{"compound": "bare Ru(0001) versus amorphous SiO2 with 4.1 OH per nm²", "system": "initial uptake of (1-ethyl-1,4-cyclohexadiene)(ethylbenzene)ruthenium after the inhibitor butanal (100 Pa; a full layer wherever it stays), precursor at 10 Pa", "method": "transition-state theory on optB88-vdW//r²SCAN+rVV10 (no better than guessing on published processes)", "remark": "r2SCAN+rVV10 missed its lab check on sticking probabilities; first steps on ideal surfaces, not a film's selectivity; one patch of a glass that a learned potential made; the limits are for a further step that takes 1 s or no time; the reference surface relaxed to a lower form; the slab has a lower form; this approach missed its lab check on selectivity; uptake on Ru(0001) is rough; uptake on SiO2 is rough", "lower limit of log10 of the uptake rate on Ru(0001) over that on SiO2 (250 °C)": -15.3, "lower limit of log10 of the uptake rate on Ru(0001) over that on SiO2 (350 °C)": -13.5, "upper limit of log10 of the uptake rate on Ru(0001) over that on SiO2 (250 °C)": -10.8, "upper limit of log10 of the uptake rate on Ru(0001) over that on SiO2 (350 °C)": -7.7}